DFT results

Calculations on Sr:Hf0.75Zr0.25O2 in the antipolar Pbca phase, 3.12 cation% Sr, with compensating V_O on 1.56% of O sites (zero stress, one Hf23Zr8SrO63 special quasirandom structure (SQS)) with HSE06 on r2SCAN+rVV10 geometries (remark: not checked against measurements) yield a theoretical E_g (counting any defect levels) of 5.70 eV.
With HSE06 on r2SCAN+rVV10 geometries, we obtain for terbium-doped tetragonal HfO2 (space group P42/nmc) with Tb on 6.25% of its cation sites and compensating vacancies on 1.56% of its O sites (zero stress, one Hf30Tb2O63 special quasirandom structure (SQS)) (remark: not checked against measurements; 4f levels left out) a theoretical E_g (counting any defect levels) of 6.12 eV.